Calculated properties

Formula & Space group & Method & Calculated E_gap [eV] \\
\hline
potassium tetrafluorochlorate (KClF4) & I4/mcm, no. 140 & hybrid DFT (HSE06) & 5.8 \\
BC6N & P222_1, no. 17 & hybrid DFT (HSE06) & 4.4 \\
iodyl fluoride (IO2F) & P2_12_12_1, no. 19 & r2SCAN+D4 & 3.5 \\
GeAs2S & Pmmn, no. 59 & r2SCAN+D4 & 0.2 \\
Li2VO2N & C2/m, no. 12 & r2SCAN+rVV10 & 2.2 \\
KH4ClF4 & P2, no. 3 & hybrid DFT (HSE06) & 7.4 \\
ThH2Br2 & P-3m1 & hybrid DFT (HSE06) & 3.7 \\
KZn(BH4)3 & R3, no. 146 & hybrid DFT (HSE06) & 7.3 \\